{"formula": "PdZrWSe6 (palladium zirconium tungsten selenide)", "case": "substitutional chlorine impurity at the selenium site (ClSe) (site 4 of 6) in a sheet, 1 of 18 replaced", "xc": "DFT (r2SCAN)", "a [Å]": 3.408, "lattice parameter b [Å]": 19.15, "thickness between the outermost atoms [Å]": 3.886, "average of the 3 shortest interatomic distances from the doping site [Å]": 2.557, "ΔA_atom/A_atom [%]": -0.318}
{"formula": "rhombohedral WCo4NiSi9 (tungsten cobalt nickel silicide)", "sg": "R3m, #160", "case": "neutral silicon-site vacancy (VSi) (site 2 of 9), 45-atom supercell, referenced to the pure elements", "xc": "DFT-PBEsol", "E_form [eV]": 2.7}
{"formula": "orthorhombic Y3C (yttrium carbide)", "sg": "Immm, #71", "case": "(010) face, 7.4 Å thin film", "xc": "r2SCAN+SOC", "density of electronic states g(E) within roughly 0.2 eV on either side of the Fermi level [states/eV per atom]": 0.785}
{"formula": "MgAg4Al2", "sg": "R-3m", "xc": "DFT (r2SCAN)", "a [Å]": 4.511, "cell parameter along the c axis [Å]": 21.02}